First-principles data

At the DFT-PBEsol level, tetragonal NiMgSi in P4/nmm shows a bulk modulus of 98 GPa.
According to DFT-PBEsol, hexagonal Li$_5$Na in P$\bar{6}$2m has a bulk modulus of 12 GPa.
At the DFT-PBEsol level, tetragonal Ga$_2$AgTi in P4/mmm shows a bulk modulus of 121 GPa.
At the PET-OMAD-S (machine-learned potential) level, orthorhombic PbCd$_2$Se$_2$S$_2$ in Fmm2 shows a bulk modulus of 26 GPa.
According to DFT-PBEsol, orthorhombic AlRhMo$_2$ in Pmmm has a bulk modulus of 239 GPa.
According to SevenNet-l3i5+D3(BJ) (machine-learned potential), triclinic TaCsOI$_3$Br in P1 has a bulk modulus of 16 GPa.
At the SevenNet-l3i5 (machine-learned potential) level, HfZrSi2As2 in P4mm shows a bulk modulus of 127 GPa.
According to DFT-PBEsol, tetragonal Sc$_2$P in P4/nmm has a bulk modulus of 101 GPa.